Computed values

| formula | space group | method | result |
|---|---|---|---|
| Zr₄N | Cmmm | HSE06 | mean density of states in a window of roughly ±0.2 eV centred on EF 0.322 states/eV per atom |
| AlIn₂NAs₂ | P3m1 | HSE06 | θD from elastic constants 302.3 K |